First-principles data

Compound; Theory; Energy relative to the starting structure [eV]
Si: the Si(001) surface with 1 C, 2 O and 3 H added, structure ef4863; DFT-r2SCAN; -0.74